Computed values

Task: estimate the hybrid DFT (HSE06) result for B1 O5 Ti1 Y1 [C2/c].
Answer: theoretical min. direct gap 4.38 eV and theoretical Eg^SOC 4.36 eV